Computed values

barium strontium uranium oxide Ba2SrUO6 in No. 148 | the Bethe-Salpeter equation (on r²SCAN's bands) | ΔEST: 395.5 meV | Bethe-Salpeter binding energy Eb of the first singlet exciton: 1.645 eV
Na5I3Br2 in Immm | the Bethe-Salpeter equation (on r²SCAN's bands) | ΔEST: 22.0 meV | Bethe-Salpeter binding energy Eb of the first singlet exciton: 0.440 eV | E(first bright exciton) − E(S1): 0.000 meV
SrAs2O6 in No. 162 | the Bethe-Salpeter equation (on r²SCAN's bands) | ΔEST: 253.7 meV | Bethe-Salpeter binding energy Eb of the first singlet exciton: 0.941 eV | E(first bright exciton) − E(S1): 166 meV | energy of the first non-dark singlet exciton relative to the lowest singlet: 166 meV
NbCl2F2 in No. 71 | the Bethe-Salpeter equation (on r²SCAN's bands) | ΔEST: 480.9 meV | Bethe-Salpeter binding energy Eb of the first singlet exciton: 2.074 eV
alpha-magnesium orthosilicate | the Bethe-Salpeter equation (on r²SCAN's bands) | ΔEST: 100.3 meV | Bethe-Salpeter binding energy Eb of the first singlet exciton: 0.751 eV | E(first bright exciton) − E(S1): 500 meV | energy of the first non-dark singlet exciton relative to the lowest singlet: 500 meV
Hg3GeS2F6 in No. 164 | the Bethe-Salpeter equation (on r²SCAN's bands) | ΔEST: 328.0 meV | Bethe-Salpeter binding energy Eb of the first singlet exciton: 0.701 eV | E(first bright exciton) − E(S1): 152 meV